Calculated properties

- amorphous SiO2 surface with an OH density of 4.1 nm⁻², reaction O-H* + O-Hf(C5H5)(NMe2)2* → (O)2Hf(C5H5)(NMe2)* + HNMe2 (later ligand exchange; following O-H* + HfCp(NMe2)3 → O-Hf(C5H5)(NMe2)2* + HNMe2; the grafted Hf is bonded to one O of the surface), cell cross-section 1.45 nm² parallel to the surface: r2SCAN+rVV10 (remark: this method missed its lab check on barriers; one patch of a glass that a learned potential made) activation barrier 0.34 eV, ΔE‡_rev (adsorbed products) 0.85 eV, max(Ej − Ei) over all states i and later states j of the reaction path, including the desorbed state 0.60 eV